RbCrS2O8 in P-3, on the lattice of KCrS2O8 by OFR2 → maximum local spin moment 2.783 μ_B
C6H16CoN10O8 in P-1, +3.6% biaxial strain in the (001) plane by HSE06+D3 → maximum local spin moment 2.759 μ_B
GaCoNi2O6 in R3, (0001) plane strained biaxially by +2% by DFT (r2SCAN) → maximum local spin moment 1.454 μ_B, strain energy E_s 9.134 meV per atom, mean in-plane normal stress in the tension-positive convention 8.204 GPa
In3AlRh2Cu2Fe4Hf4 in Fmm2, (001) plane strained biaxially by +1% by hybrid DFT (HSE06) (remark: doubtful) → maximum local spin moment 2.764 μ_B